Within HSE06+D3, an ultrathin sheet of Hf2Se6Ti (P-31m) (layer count 2) is found to have a calculated band gap Eg of 0.79 eV.